MgSnO2(OH)2 (P21/c)
functional: r2SCAN+rVV10, averaged at 300 K
mean hole mass: 4.92 mₑ

Na$_{2}$SrTeI$_{2}$ (#139)
functional: r2SCAN+rVV10, without spin-orbit coupling, averaged at 300 K, over all directions
mean hole mass: 0.68 mₑ

GaClF$_{2}$ (#130)
functional: r2SCAN, averaged at 300 K, over all directions
mean hole mass: 1.92 mₑ

GaSnF$_{7}$ (#4)
functional: r2SCAN+rVV10, averaged at 300 K
mean hole mass: 10.76 mₑ

Ge$_{11}$Si$_{5}$O$_{32}$ (#81)
functional: r2SCAN, averaged at 300 K, over all directions
mean hole mass: 15.94 mₑ

C-type scandium oxide
functional: r2SCAN+rVV10, averaged at 300 K
mean hole mass: 3.54 mₑ

La$_{2}$ThHfO$_{7}$ (#63)
functional: r2SCAN+rVV10, without spin-orbit coupling, averaged at 300 K, over all directions
mean hole mass: 3.01 mₑ

Ag$_{2}$ZnSiS$_{4}$ (#7)
functional: r2SCAN, averaged at 300 K, over all directions
mean hole mass: 1.17 mₑ

chalcopyrite beryllium silicon nitride
functional: r2SCAN, averaged at 300 K, over all directions
mean hole mass: 1.10 mₑ

rock-salt MnTe (Fm-3m)
functional: r2SCAN+rVV10, without spin-orbit coupling, averaged at 300 K, over all directions
mean hole mass: 0.28 mₑ
experiment: MnTe (hexagonal, P63/mmc): hole mass 0.47 m_e (5e+19 carriers per cm³, 77 to 240 K, p-type, from thermopower)

SiC$_{2}$ (silicon dicarbide) (#33)
functional: r2SCAN, averaged at 300 K, over all directions
mean hole mass: 0.52 mₑ

TlSmS$_{2}$ (#166)
functional: r2SCAN+rVV10, without spin-orbit coupling, averaged at 300 K, over all directions
mean hole mass: 0.36 mₑ

NdAlO$_{3}$ (neodymium aluminate) (#74)
functional: r2SCAN, without spin-orbit coupling, averaged at 300 K, over all directions
mean hole mass: 1.75 mₑ

CsTbTeCl2 (Pnma)
functional: r2SCAN+rVV10, without spin-orbit coupling, averaged at 300 K, over all directions
mean hole mass: 0.86 mₑ

CsGaSe$_{2}$ (#15)
functional: r2SCAN, without spin-orbit coupling, averaged at 300 K, over all directions
mean hole mass: 2.14 mₑ

Cu$_{3}$GaAl$_{8}$O$_{15}$ (#1)
functional: r2SCAN, averaged at 300 K, over all directions
mean hole mass: 4.49 mₑ

rock-salt CaO (Fm-3m)
functional: r2SCAN, averaged at 300 K, over all directions
mean hole mass: 1.41 mₑ

Ag$_{3}$BiF$_{6}$ (#14)
functional: r2SCAN+rVV10, averaged at 300 K
mean hole mass: 1.86 mₑ

Cs$_{2}$AgCl$_{3}$ (#62)
functional: r2SCAN+rVV10, without spin-orbit coupling, averaged at 300 K, over all directions
mean hole mass: 6.23 mₑ

LiCuAl2S4 (Pc)
functional: r2SCAN, averaged at 300 K, over all directions
mean hole mass: 5.55 mₑ

BaSr$_{2}$As$_{2}$S$_{6}$ (#9)
functional: r2SCAN, without spin-orbit coupling, averaged at 300 K, over all directions
mean hole mass: 2.64 mₑ

AlGeO2(AsO4) (P1)
functional: r2SCAN+rVV10, averaged at 300 K
mean hole mass: 6.70 mₑ

Mg$_{3}$Te$_{2}$Se (#9)
functional: r2SCAN+rVV10, without spin-orbit coupling, averaged at 300 K, over all directions
mean hole mass: 1.27 mₑ

alpha-GaO(OH) (Pnma)
functional: r2SCAN, averaged at 300 K, over all directions
mean hole mass: 4.28 mₑ

NaDyO$_{2}$ (#141)
functional: r2SCAN+rVV10, without spin-orbit coupling, averaged at 300 K, over all directions
mean hole mass: 0.99 mₑ

tetragonal inverse spinel zinc germanate
functional: r2SCAN+rVV10, averaged at 300 K
mean hole mass: 2.17 mₑ

GeAs2O7 (P21)
functional: r2SCAN+rVV10, averaged at 300 K
mean hole mass: 5.84 mₑ

Na$_{2}$BeSiSe$_{4}$ (#7)
functional: r2SCAN, averaged at 300 K, over all directions
mean hole mass: 1.07 mₑ

LiBaTeI (#164)
functional: r2SCAN+rVV10, without spin-orbit coupling, averaged at 300 K, over all directions
mean hole mass: 2.01 mₑ

BaPr$_{2}$Lu$_{2}$O$_{7}$ (#4)
functional: r2SCAN, without spin-orbit coupling, averaged at 300 K, over all directions
mean hole mass: 2.48 mₑ

scheelite-type YAsO4 (I41/a)
functional: r2SCAN, without spin-orbit coupling, averaged at 300 K, over all directions
mean hole mass: 3.73 mₑ

SiS$_{2}$ (silicon disulfide) (#15)
functional: r2SCAN+rVV10, without spin-orbit coupling, averaged at 300 K, over all directions
mean hole mass: 1.83 mₑ